Relaxed structures from a DFT study of W on Hf's site near the interface of amorphous HfO2 on monolayer WSe2

They can include metastable forms and reference structures, such as a clean host or a free molecule. Learned potentials proposed many of the starting structures, and made any amorphous part.

A periodic cell (H16Hf99O208Se64W33, net moment 2 μB), relaxed in HSE06+D3(BJ):
420
Lattice="13.1978 11.4296 0 -13.1978 11.4296 0 0 0 20.1295" pbc="T T T"
Se -4.557 6.427 1.539
Se -4.536 12.13 1.549
Se -6.216 14.988 1.547
Se -2.876 3.536 1.559
Se 0.388 3.543 1.581
Se 3.655 3.536 1.601
Se -1.244 6.41 1.557
Se 2.027 6.42 1.586
Se 5.301 6.415 1.573
Se -9.558 9.303 1.622
Se -6.201 9.294 1.572
Se -2.89 9.283 1.57
Se 0.389 9.277 1.586
Se 3.651 9.301 1.609
Se 7.007 9.289 1.593
Se 10.31 9.279 1.595
Se -11.181 12.112 1.625
Se -7.885 12.149 1.603
Se -1.241 12.136 1.596
Se 2.02 12.12 1.629
Se 5.32 12.147 1.62
Se 8.663 12.122 1.568
Se 11.955 12.122 1.605
Se -2.87 14.984 1.564
Se 0.391 14.981 1.605
Se 3.654 14.953 1.628
Se 6.974 14.97 1.553
Se -1.242 17.841 1.591
Se 2.018 17.846 1.618
Se 5.281 17.835 1.581
Se -4.547 17.866 1.563
Se 0.387 20.698 1.611
W -1.259 2.601 3.245
W -6.21 5.461 3.18
W -2.902 5.456 3.19
W 0.375 5.457 3.226
W 3.663 5.454 3.231
W -7.874 8.342 3.204
W -4.551 8.329 3.201
W -1.261 8.308 3.224
W 2.026 8.321 3.247
W 5.322 8.335 3.211
W 8.652 8.329 3.231
W -6.191 11.2 3.212
W -2.904 11.182 3.228
W 7.007 11.197 3.232
W 10.296 11.181 3.248
W -4.543 14.038 3.19
W 8.651 14.037 3.201
W -7.86 14.059 3.232
W -6.21 16.899 3.192
W -2.904 16.888 3.217
W 3.656 16.874 3.25
W 2.019 2.592 3.261
W -12.815 11.166 3.282
W -9.52 11.185 3.276
W 0.379 11.164 3.27
W 3.677 11.179 3.276
W -1.262 14.032 3.254
W 2.017 14.018 3.282
W 5.339 14.053 3.254
W 0.374 16.885 3.261
W -1.26 19.739 3.255
W 2.03 19.75 3.274
Se -4.559 6.41 4.826
Se 5.335 6.418 4.836
Se -6.17 15.002 4.833
Se 7.028 15.014 4.847
Se 5.342 17.855 4.82
Se -2.921 3.574 4.867
Se 0.372 3.571 4.899
Se 3.673 3.557 4.889
Se -1.279 6.404 4.876
Se 2.012 6.409 4.878
Se 0.371 9.247 4.906
Se -9.493 9.267 4.911
Se -6.204 9.281 4.851
Se -2.913 9.267 4.875
Se 3.686 9.259 4.901
Se 6.984 9.278 4.869
Se 10.287 9.273 4.904
Se -11.166 12.127 4.933
Se -4.55 12.149 4.867
Se -1.275 12.125 4.909
Se 2.025 12.11 4.935
Se 5.369 12.15 4.909
Se 11.929 12.138 4.917
Se -7.823 12.161 4.894
Se 8.648 12.154 4.885
Se -2.929 14.993 4.875
Se 0.365 14.988 4.923
Se 3.672 14.98 4.912
Se -4.566 17.837 4.854
Se -1.281 17.833 4.908
Se 2.018 17.836 4.909
Se 0.378 20.685 4.928
H -7.32 6.483 7.005
H 5.661 6.988 7.173
H 2.767 5.3 7.303
O 5.477 14.775 7.304
O -7.671 14.96 7.285
H 2.818 17.009 7.259
H -4.716 18.631 7.269
H -4.806 6.919 7.384
H -12.808 11.74 7.536
O 3.459 5.89 7.617
H 0.376 11.636 7.605
O 0.96 2.062 7.744
O 3.55 17.411 7.735
O 0.154 22.245 7.697
O -2.224 2.481 7.795
O 0.158 10.709 7.774
O 0.974 13.445 7.775
O -2.221 13.931 7.779
O -7.016 6.173 7.868
O 5.915 6.631 8.031
O -4.881 7.626 8.032
O 8.414 7.821 8.004
Hf 5.968 13.06 8.124
Hf -7.224 13.221 8.113
O 3.749 8.901 8.155
O -10.388 9.395 8.166
O -9.161 12.431 8.244
O 4.032 12.285 8.29
O -0.106 5.016 8.382
O -5.235 12.799 8.448
O 0.994 7.72 8.462
O 7.973 12.682 8.455
O -0.061 16.398 8.511
Hf -0.501 3.131 8.572
Hf -0.5 14.522 8.602
O 1.097 19.03 8.554
Hf 5.003 4.773 8.736
Hf 5.046 16.052 8.761
O -1.367 8.557 8.898
O -1.214 20.026 8.861
O -2.566 6.288 8.997
Hf 2.868 7.356 8.998
O 6.025 11.065 9.049
O -7.173 11.222 8.958
O -2.506 17.813 9.029
O 3.222 3.775 9.13
O -8.127 8.654 9.148
Hf -10.797 13.314 9.079
Hf 2.42 13.251 9.084
Hf 3.074 18.964 9.058
Hf 0.704 21.029 9.082
O 3.231 15.179 9.238
Hf -3.282 8.139 9.337
Hf 0.406 9.566 9.307
Hf -9.12 10.522 9.253
Hf -3.295 13.446 9.291
Hf 9.949 13.398 9.325
Hf -3.128 19.691 9.325
Hf 4.086 10.399 9.359
Hf -0.497 6.609 9.501
Hf -6.525 7.445 9.464
Hf -0.465 18.079 9.504
Hf 6.989 7.503 9.586
O 8.808 15.099 9.636
O -4.428 15.179 9.6
O -3.36 11.207 9.662
O 9.895 11.195 9.701
O 2.098 11.299 9.744
O 5.823 14.205 9.738
O -7.356 14.405 9.715
O -5.129 9.139 9.844
O -11.074 11.39 9.796
Hf -5.4 11.19 9.872
Hf 7.835 11.19 9.934
O 8.213 9.186 9.99
O 4.513 17.815 10.065
O -1.386 1.31 10.187
O 0.87 2.942 10.179
O 6.442 5.627 10.213
O 3.974 6.046 10.23
O -1.464 12.746 10.18
O 0.837 14.265 10.224
O 6.577 16.713 10.222
O -1.849 3.62 10.302
O -1.898 15.04 10.293
O 5.415 8.645 10.394
O 2.334 8.941 10.394
O 1.518 6.175 10.545
Hf -3.249 5.122 10.609
Hf -3.25 16.581 10.627
O 1.973 17.598 10.609
O 2.338 20.44 10.595
O -4.423 18.407 10.671
O -4.318 6.991 10.808
O -0.118 21.928 10.894
Hf 2.405 4.352 10.982
O -0.178 10.64 10.998
Hf -5.851 14.686 11.043
Hf 7.298 14.769 11.043
O -0.061 8.095 11.064
O -4.804 12.835 11.081
O 8.348 12.82 11.103
O -9.991 13.532 11.098
Hf 2.321 15.655 11.065
O 0.041 19.319 11.119
O -2.712 8.997 11.21
O 3.101 13.407 11.151
O -2.608 20.361 11.208
O -1.566 6.083 11.322
O -8.861 10.743 11.325
Hf -2.112 11.139 11.311
Hf 11.202 11.091 11.301
O 4.176 10.829 11.385
O -1.571 17.44 11.36
O -6.774 7.83 11.563
O -6.096 10.468 11.698
Hf -0.51 2.62 11.761
O 7.065 10.43 11.777
Hf -11.495 10.913 11.832
Hf -0.601 14.046 11.778
Hf 5.224 6.094 11.942
Hf 1.735 11.107 11.851
Hf 5.305 17.477 11.918
Hf 1.747 7.771 12.037
O -4.33 4.321 12.13
Hf -4.722 8.727 12.078
O -4.286 15.681 12.122
Hf 1.829 19.107 12.097
Hf 8.614 8.727 12.214
W 5.322 9.374 12.327
O -6.895 13.297 12.307
O 3.836 16.099 12.283
O 0.943 4.148 12.372
O 3.832 4.635 12.351
O 6.646 7.746 12.425
Hf -8.813 12.686 12.413
O 6.299 13.369 12.372
O 0.865 15.579 12.402
Hf 4.398 12.704 12.475
O -6.79 15.872 12.459
O 3.887 19.223 12.494
O 0.769 1.176 12.615
Hf -1.47 7.655 12.615
O 3.792 7.759 12.554
Hf -7.882 9.365 12.614
O -1.983 12.702 12.637
O 11.288 12.693 12.625
O 6.373 15.868 12.595
O 0.743 12.68 12.692
Hf -1.344 18.992 12.666
O 9.473 10.654 12.789
O -3.804 10.641 12.898
O 1.412 9.505 13.04
Hf 7.646 11.969 13.114
O 1.352 20.84 13.137
Hf -5.543 11.913 13.156
O -1.394 3.703 13.271
O -10.245 11.541 13.33
O -1.403 15.098 13.332
O -3.286 19.131 13.327
O 0.467 7.017 13.413
O 2.946 11.626 13.419
O -3.401 8.069 13.535
O 5.59 11.238 13.514
O 0.559 18.364 13.513
O -7.593 11.265 13.622
O -6.014 8.912 13.707
O -1.187 9.438 13.731
O -4.596 13.618 13.807
O 8.648 13.676 13.772
O -1.292 20.804 13.785
Hf -5.365 15.568 13.928
O -9.542 13.853 13.963
O 3.681 13.934 13.984
Hf 7.906 15.623 13.97
Hf 0.067 5.015 14.061
O -5.164 6.204 14.141
O -1.728 6.197 14.107
O 5.242 6.153 14.071
O -5.151 17.519 14.101
O 5.292 17.733 14.063
Hf -2.591 2.354 14.204
O 8.084 9.063 14.249
Hf 0.073 16.408 14.172
O -1.63 17.547 14.217
Hf -2.629 13.809 14.256
Hf 4.221 4.315 14.425
O 5.167 8.966 14.377
Hf -11.346 12.909 14.438
Hf 4.353 15.775 14.426
O 2.683 5.604 14.518
Hf 1.861 12.97 14.507
O -8.342 8.985 14.639
O 2.771 16.993 14.569
O 0.65 3.049 14.791
Hf 6.775 7.576 14.823
Hf -2.865 9.943 14.788
Hf 10.098 9.934 14.794
O 0.628 14.497 14.892
Hf 3.642 7.321 15.05
O -6.999 15.15 15.013
Hf -6.531 7.529 15.101
Hf 0.425 9.351 15.092
O -5.537 11.415 15.146
O 7.602 11.589 15.099
O -2.677 11.976 15.13
O 10.484 11.96 15.095
O 6.285 15.292 15.112
Hf -3.395 17.844 15.125
Hf 0.314 20.77 15.139
O -3.541 4.244 15.16
Hf -3.395 6.468 15.177
O -3.576 15.618 15.154
Hf 3.537 18.717 15.239
O -12.02 11.224 15.446
Hf 5.609 10.789 15.515
O 1.194 11.257 15.452
O 2.3 8.701 15.61
Hf -7.585 10.741 15.58
O 2.151 20.052 15.748
O -2.909 19.659 15.927
O -2.979 8.29 16.007
O -1.71 2.567 16.096
O -0.032 5.108 16.066
O -1.72 14.01 16.144
O -1.217 10.147 16.172
O 0.023 16.561 16.193
O -1.272 21.584 16.212
O 7.982 6.965 16.341
O 5.322 7.285 16.261
O -7.981 7.094 16.413
O 2.26 2.074 16.463
O 4.21 3.974 16.51
O -5.229 6.881 16.474
O 0.053 7.823 16.519
O 2.289 13.506 16.495
O 4.238 15.399 16.527
O -6.552 9.381 16.649
O 6.625 9.625 16.722
O -7.149 12.547 16.701
O 6.032 12.592 16.704
O -0.101 19.301 16.694
O -9.2 11.092 16.817
O 4.003 11.093 16.779
Hf 0.234 3.179 16.868
O 3.089 6.587 16.884
O 9.508 10.594 16.918
O -5.095 14.268 16.896
O 8.11 14.294 16.911
O -3.633 10.627 16.982
Hf 11.387 11.979 17.028
Hf -4.965 12.189 17.024
Hf 8.207 12.201 17.028
Hf 0.206 14.628 16.967
Hf -7.03 14.789 17.025
O -3.009 5.823 17.12
Hf -1.793 11.974 17.062
Hf 6.18 14.799 17.099
O -3.054 17.227 17.105
O 2.976 17.995 17.053
Hf -3.092 3.716 17.261
Hf -3.132 15.129 17.289
Hf -11.289 11.574 17.405
Hf 1.926 11.557 17.408
O 0.048 1.159 17.586
O 0.065 12.577 17.613
Hf 1.821 7.96 17.677
Hf -0.717 6.162 17.757
Hf 1.714 19.412 17.804
Hf -2.518 20.391 17.784
Hf -2.612 8.977 17.884
O -3.259 13.05 17.946
O 9.934 13.052 17.913
O -6.712 16.588 17.867
Hf -0.793 17.585 17.854
Hf 4.81 6.489 18.027
Hf 3.191 3.142 18.078
O -1.274 4.133 18.103
Hf 3.199 14.525 18.092
O 6.449 16.556 18.062
O 1.424 9.872 18.193
O -1.316 15.551 18.169
Hf -5.024 17.888 18.188
Hf 4.716 17.871 18.22
O 1.398 3.76 18.345
Hf -5.076 6.393 18.335
O 1.411 21.35 18.272
Hf -8.173 11.945 18.449
Hf 5.045 11.918 18.436
O 1.403 15.124 18.442
O 8.835 8.418 18.595
Hf -6.237 9.402 18.62
Hf 7.009 9.452 18.632
O -5.91 11.446 18.617
O -7.992 14.02 18.647
O 0.905 6.594 18.74
O -4.394 8.38 18.698
O 7.293 11.523 18.669
O 5.188 14 18.69
O -1.727 7.537 18.771
O -1.674 10.625 18.771
O 11.463 10.647 18.76
O 3.093 12.535 18.795
O -10.116 12.576 18.785
O -1.868 18.923 18.839
O -4.196 4.563 18.942
O -6.775 7.456 18.941
O 6.468 7.481 18.851
O 3.671 8.027 18.85
O -4.246 16.029 18.927
O 0.805 18.035 18.87
O 3.67 5.02 19.047
O 3.61 19.459 18.957
H 4.132 8.857 19.127
H -0.773 10.477 19.079
O 3.597 16.384 19.144
H -0.851 21.991 19.134
H 2.778 5.383 19.184
H -9.118 8.868 19.186
O -8.017 10.096 19.197
O 5.205 10.106 19.24
H 2.68 16.696 19.244
H 8.488 15.404 19.503
H -4.812 15.487 19.484

A periodic cell (H16Hf99O208Se64W33, charge -1, net moment 1 μB), relaxed in HSE06+D3(BJ):
420
Lattice="13.1978 11.4296 0 -13.1978 11.4296 0 0 0 20.1295" pbc="T T T"
Se -4.541 6.423 1.539
Se -4.521 12.124 1.548
Se -6.2 14.98 1.543
Se -2.86 3.532 1.556
Se 0.404 3.537 1.574
Se 3.672 3.529 1.594
Se -1.23 6.405 1.554
Se 2.044 6.416 1.579
Se 5.32 6.413 1.566
Se -9.541 9.296 1.621
Se -6.187 9.288 1.571
Se -2.876 9.278 1.569
Se 0.405 9.274 1.581
Se 3.673 9.301 1.603
Se 7.028 9.285 1.585
Se 10.328 9.273 1.587
Se -11.165 12.105 1.619
Se -7.869 12.143 1.602
Se -1.226 12.131 1.594
Se 2.038 12.116 1.624
Se 5.339 12.14 1.618
Se 8.678 12.115 1.563
Se 11.97 12.116 1.596
Se 3.672 14.947 1.625
Se -2.855 14.976 1.561
Se 0.407 14.975 1.601
Se 6.989 14.965 1.554
Se -1.223 17.834 1.59
Se 2.035 17.84 1.615
Se 5.298 17.83 1.58
Se -4.529 17.86 1.559
Se 0.405 20.691 1.608
W -1.242 2.595 3.239
W 3.679 5.448 3.221
W -6.193 5.457 3.18
W -2.887 5.451 3.188
W 0.392 5.452 3.218
W -7.858 8.337 3.204
W -4.536 8.324 3.201
W -1.244 8.304 3.22
W 2.045 8.317 3.24
W 5.343 8.333 3.205
W 8.669 8.325 3.225
W -6.176 11.193 3.212
W -2.888 11.177 3.226
W 7.025 11.188 3.23
W 10.313 11.175 3.242
W -4.529 14.033 3.189
W 8.669 14.031 3.198
W -7.845 14.055 3.229
W -6.194 16.892 3.186
W -2.885 16.881 3.212
W 3.672 16.868 3.248
W 2.035 2.587 3.253
W -12.8 11.161 3.276
W -9.506 11.18 3.274
W 0.396 11.16 3.267
W 3.694 11.175 3.274
W -1.246 14.027 3.252
W 2.033 14.012 3.278
W 5.356 14.046 3.253
W 0.391 16.879 3.259
W -1.244 19.734 3.25
W 2.046 19.744 3.272
Se -4.542 6.405 4.827
Se 5.349 6.413 4.823
Se -6.158 14.999 4.834
Se 7.046 15.007 4.845
Se -4.549 17.83 4.844
Se 5.357 17.849 4.817
Se -2.902 3.567 4.864
Se 0.39 3.567 4.892
Se 3.685 3.555 4.882
Se -1.26 6.398 4.871
Se 2.029 6.404 4.869
Se 0.39 9.242 4.9
Se -9.479 9.262 4.91
Se -6.189 9.276 4.852
Se -2.896 9.262 4.873
Se 3.705 9.252 4.898
Se 7.003 9.27 4.867
Se 10.304 9.269 4.899
Se -11.153 12.124 4.929
Se -4.534 12.144 4.867
Se -1.259 12.12 4.907
Se 2.041 12.106 4.932
Se 5.387 12.143 4.907
Se 8.667 12.147 4.881
Se 11.945 12.132 4.911
Se -7.81 12.157 4.891
Se -2.913 14.988 4.873
Se 0.382 14.983 4.92
Se 3.687 14.974 4.909
Se -1.265 17.828 4.905
Se 2.034 17.83 4.906
Se 0.393 20.682 4.925
H -7.354 6.518 7.007
H 5.672 6.858 7.123
H -4.586 18.582 7.223
H 2.707 5.375 7.324
O 5.488 14.787 7.292
O -7.721 14.923 7.269
H 2.802 17.029 7.266
H -4.821 6.928 7.388
H 0.354 0.322 7.551
O 3.423 5.933 7.641
H 0.376 11.633 7.613
O 0.922 2.08 7.746
O 3.541 17.439 7.721
O 0.123 22.256 7.716
O -2.218 2.436 7.838
O 0.186 10.698 7.764
O 0.928 13.459 7.771
O -2.274 13.952 7.79
O -7.035 6.199 7.86
O 8.48 7.774 7.948
O 5.949 6.497 7.971
O -4.896 7.638 8.033
Hf 5.968 13.07 8.119
Hf -7.258 13.191 8.091
O -10.414 9.4 8.167
O -9.207 12.416 8.24
O 3.839 8.896 8.304
O 3.995 12.349 8.255
O -0.111 5.051 8.368
O -5.259 12.803 8.428
O 0.997 7.735 8.5
O 7.958 12.651 8.451
O -0.089 16.394 8.507
Hf -0.52 3.177 8.589
Hf -0.551 14.523 8.613
O 1.078 19.04 8.563
Hf 4.957 4.726 8.74
Hf 5.041 16.068 8.749
O -1.391 8.559 8.896
O -7.197 11.2 8.93
O -1.23 20.038 8.87
O -2.581 6.294 8.999
O 5.975 11.063 9.04
O 3.155 3.775 9.124
Hf 2.874 7.359 9.072
Hf -10.842 13.318 9.081
Hf 2.384 13.317 9.072
O -2.492 17.82 9.07
Hf 3.051 18.972 9.063
Hf 0.664 21.035 9.104
O -8.157 8.651 9.154
Hf -9.151 10.528 9.249
O 3.212 15.223 9.218
Hf 0.364 9.562 9.318
Hf 4.001 10.534 9.347
Hf 9.914 13.347 9.348
Hf -3.345 13.468 9.316
Hf -3.14 19.699 9.332
Hf -3.309 8.143 9.351
Hf -0.513 6.619 9.522
Hf 7.051 7.326 9.52
Hf -6.541 7.459 9.468
Hf -0.473 18.071 9.521
O 8.811 15.078 9.63
O -4.434 15.218 9.618
O 9.867 11.117 9.739
O -3.393 11.219 9.675
O 5.814 14.223 9.72
O -7.424 14.326 9.708
O -5.153 9.148 9.849
O -11.109 11.398 9.806
O 2.07 11.372 9.751
O 8.139 9.111 9.95
Hf 7.803 11.126 9.929
Hf -5.43 11.215 9.868
O 4.484 17.805 10.069
O 0.816 2.907 10.195
O 3.96 6.003 10.223
O -1.478 12.746 10.163
O 0.827 14.292 10.225
O 6.571 16.728 10.202
O -6.743 16.875 10.166
O -1.83 3.645 10.305
O 11.675 12.726 10.341
O -1.909 15.026 10.309
O 2.26 9.005 10.45
Hf -3.254 5.118 10.6
O 1.511 6.197 10.575
O 5.54 8.175 10.605
O 1.941 17.613 10.619
O -4.444 18.334 10.628
O 2.311 20.462 10.6
Hf -3.23 16.575 10.693
O -4.336 6.998 10.813
O -0.158 21.946 10.919
Hf 2.418 4.352 11.014
O -0.208 10.643 11.004
Hf -5.941 14.818 11.017
Hf 7.29 14.772 11.029
O -0.12 8.097 11.079
O 8.353 12.802 11.086
O -4.873 12.869 11.06
O 3.129 13.452 11.128
O -10.019 13.557 11.105
Hf 2.321 15.668 11.076
O 0.006 19.342 11.131
O -2.74 9.006 11.219
O -2.656 20.328 11.234
O -1.592 6.086 11.336
O -8.869 10.767 11.313
O 4.265 10.799 11.335
Hf -2.138 11.157 11.311
Hf 11.148 11.045 11.404
O -1.503 17.389 11.367
O -6.803 7.844 11.562
O 7.066 10.447 11.75
O -6.12 10.486 11.695
Hf -0.552 2.604 11.801
Hf -11.524 10.938 11.833
Hf -0.596 14.055 11.786
Hf 1.708 11.07 11.853
Hf 5.288 17.488 11.918
Hf 5.224 6.268 11.967
O -4.341 4.326 12.117
Hf 1.691 7.772 12.071
Hf -4.753 8.755 12.08
O -4.286 15.652 12.148
Hf 1.789 19.128 12.094
Hf 8.57 8.666 12.255
W 5.397 9.256 12.338
O 6.292 13.395 12.325
O 3.822 16.119 12.298
O 0.916 4.16 12.376
O 3.848 4.653 12.351
Hf -8.819 12.71 12.406
Hf 4.413 12.671 12.438
O -6.91 13.384 12.356
O 0.886 15.571 12.424
O -6.784 15.958 12.494
O 3.852 19.238 12.493
O 0.77 1.195 12.624
O 6.81 7.612 12.639
Hf -1.519 7.662 12.633
O 3.66 7.67 12.632
Hf -7.919 9.383 12.61
O -1.99 12.718 12.624
O 6.369 15.889 12.577
O 0.741 12.674 12.689
Hf -1.387 18.962 12.682
O 11.323 12.631 12.801
O -3.825 10.656 12.897
O 9.454 10.662 12.853
O 1.356 9.511 13.079
Hf -5.561 11.95 13.137
Hf 7.632 11.979 13.088
O 1.294 20.871 13.149
O -3.355 18.841 13.174
O -1.434 3.708 13.284
O -10.252 11.548 13.319
O 0.422 7.023 13.449
O 2.944 11.607 13.376
O -1.372 15.1 13.351
O 0.564 18.373 13.525
O -3.449 8.09 13.554
O -7.609 11.288 13.61
O 5.628 11.329 13.565
O -6.063 8.926 13.701
O -1.212 9.428 13.755
O -4.565 13.584 13.843
O 8.621 13.687 13.763
O -1.397 20.789 13.76
Hf -5.382 15.516 13.933
O -9.556 13.853 13.96
O 3.683 13.92 13.959
Hf 7.896 15.633 13.951
Hf 0.029 5.015 14.061
O -5.197 6.21 14.148
O -1.777 6.2 14.113
O 5.221 6.167 14.101
O 5.25 17.732 14.065
Hf 0.112 16.418 14.205
Hf -2.628 2.377 14.268
O 8.221 8.97 14.313
Hf -2.605 13.81 14.269
O -5.187 17.42 14.264
O -1.586 17.55 14.277
Hf 4.24 4.327 14.387
O 5.175 8.949 14.377
Hf -11.346 12.922 14.437
Hf 4.337 15.761 14.42
Hf 1.876 12.959 14.49
O 2.678 5.57 14.564
O -8.397 9.003 14.637
O 2.735 16.966 14.591
O 0.629 3.051 14.792
Hf -2.884 9.943 14.802
Hf 6.8 7.563 14.874
Hf 10.003 10.031 14.881
O 0.659 14.497 14.911
O -7.013 15.093 15.017
Hf 3.636 7.296 15.057
Hf -6.574 7.544 15.091
Hf 0.423 9.343 15.106
O -5.547 11.414 15.133
O 7.691 11.457 15.071
O -2.624 11.965 15.122
O 6.276 15.276 15.081
Hf -3.391 17.828 15.13
Hf 0.254 20.82 15.092
O -3.547 4.254 15.161
Hf -3.437 6.47 15.195
O -3.542 15.576 15.168
Hf 3.481 18.708 15.238
O 10.211 12.087 15.331
O -12.009 11.226 15.447
Hf 5.637 10.753 15.491
O 1.212 11.25 15.451
O 2.302 8.7 15.632
Hf -7.598 10.757 15.566
O 2.022 19.986 15.746
O -2.887 19.676 15.875
O -2.942 8.27 16.019
O -1.7 2.575 16.142
O -0.062 5.118 16.067
O -1.3 21.725 16.098
O -1.206 10.13 16.197
O -1.683 13.995 16.156
O 0.058 16.573 16.24
O 5.326 7.271 16.281
O 8.037 6.981 16.403
O -8.026 7.11 16.401
O 2.247 2.086 16.464
O 4.221 3.971 16.515
O -5.261 6.955 16.461
O 2.319 13.491 16.491
O 4.253 15.388 16.521
O 0.079 7.818 16.557
O -6.583 9.389 16.636
O 6.093 12.575 16.641
O 6.675 9.549 16.665
O -7.151 12.539 16.704
O -9.213 11.097 16.816
O 4.045 11.073 16.769
O -0.283 19.433 16.836
Hf 0.241 3.195 16.863
O 3.105 6.59 16.921
O -3.633 10.608 16.948
Hf 8.285 12.207 16.943
O -5.091 14.258 16.907
O 8.146 14.288 16.872
Hf -4.967 12.179 17.01
Hf 0.237 14.612 16.981
Hf -7.026 14.803 17.034
O 9.544 10.528 17.066
Hf -1.765 11.964 17.058
Hf 11.39 11.995 17.146
Hf 6.209 14.785 17.065
O -2.987 17.197 17.099
O 2.941 18.008 17.063
O -3.139 5.818 17.164
Hf -3.087 3.721 17.314
Hf -3.124 15.103 17.277
Hf 1.968 11.549 17.401
Hf -11.281 11.588 17.407
O 0.065 1.182 17.624
O 0.095 12.562 17.617
Hf 1.866 7.982 17.697
Hf -2.37 20.308 17.737
Hf -0.658 6.187 17.786
Hf 1.663 19.423 17.815
Hf -2.615 8.972 17.888
O -3.252 13.023 17.927
O -6.692 16.585 17.893
Hf -0.821 17.514 17.919
Hf 4.851 6.504 18.049
O 9.948 13.08 18.013
O 6.457 16.561 18.005
Hf 3.203 3.166 18.073
O -1.273 4.175 18.123
Hf 3.237 14.5 18.088
O 1.453 9.886 18.222
O -1.298 15.497 18.203
Hf -4.971 17.894 18.233
Hf 4.705 17.879 18.208
O 1.41 3.808 18.324
Hf -5.065 6.379 18.303
O 1.41 21.369 18.297
Hf -8.171 11.949 18.445
Hf 5.117 11.894 18.399
O 1.44 15.094 18.458
O 8.918 8.389 18.611
Hf -6.25 9.39 18.602
Hf 7.132 9.456 18.558
O -5.899 11.431 18.608
O 7.338 11.527 18.591
O -4.4 8.379 18.699
O 11.645 10.547 18.74
O -7.985 14.018 18.653
O 5.24 13.982 18.659
O 0.939 6.625 18.78
O -1.737 7.518 18.77
O -1.68 10.62 18.78
O 3.151 12.514 18.785
O -10.111 12.591 18.782
O -6.789 7.449 18.93
O 6.523 7.498 18.857
O 3.719 8.057 18.865
O -4.209 16.004 18.928
O 0.802 18.028 18.883
O -1.914 18.828 18.906
O 3.58 19.466 18.947
O -4.232 4.535 18.979
H -0.628 21.874 19.003
O 3.696 5.027 19.064
H 4.212 8.88 19.116
H -0.776 10.474 19.083
O 3.626 16.37 19.136
H 2.804 5.397 19.185
H -9.148 8.872 19.181
O -8.019 10.1 19.198
O 5.307 10.097 19.21
H 2.703 16.665 19.238
H 8.438 15.378 19.528
H -4.793 15.458 19.462
